DFT results

According to HSE06 hybrid DFT, FNb2O7Sb (Cmmm) (-1.5% biaxial strain in the (001) plane) has a calculated smallest direct gap of 4.079 eV, a hole mass (harmonic mean over directions) of 1.995 m_e, an energy relative to the unstrained cell of 11.33 meV/atom and a mean in-plane stress, positive in tension of -10.06 GPa.
According to DFT (PBEsol), NbMnRuGa (F-43m) (-3% biaxial strain in the (001) plane) has a net magnetic moment of 0.2 μB/atom.
According to r2SCAN meta-GGA, Ni5PdPt4 (P4/mmm) has a net magnetic moment of 0.6 μB/atom.
According to DFT (PBEsol), Ge2NZr6 (P-31m) has a density of states within about 0.2 eV of the Fermi level of 0.788 states/eV per atom, a shear modulus (Hill average) of 25.58 GPa, a Young's modulus (Hill average) of 70.90 GPa, an elastic constant C11 of 169.7 GPa, an elastic constant C12 of 65.02 GPa and an elastic constant C13 of 69.41 GPa.
At the DFT (PBEsol) level, CsIn5S8 (C2/m) shows a volume of 24 Å³/atom.
At the HISS level, Ga6AlPSb6 (Imm2) shows a volume of 27 Å³/atom.
At the DFT (PBEsol) level, Hf3N5Nb2 (C2/m) shows a density of states within about 0.2 eV of the Fermi level of 0.314 states/eV per atom.
According to BLYP, BiCsInK (R3m) (at 1 GPa) has a mean electron effective mass of 0.52 m_e.
According to rVV10, C56H62Sn2 (P-1) (remark: doubtful) has a mean electron effective mass of 1.37 m_e.
At the PET-OMat-S (machine-learned potential) level, Cr2Au5Si (Pbam) (remark: not the ground state) shows a bulk modulus of 115 GPa.
According to DFT (PBEsol), Y2S3 (yttrium sulfide) (Fddd) (-1% biaxial strain in the (001) plane) has a mean electron effective mass of 0.42 m_e.
At the HSE06 hybrid DFT level, AuO3Pr (R-3c) shows a net magnetic moment of 0.4 μB/atom.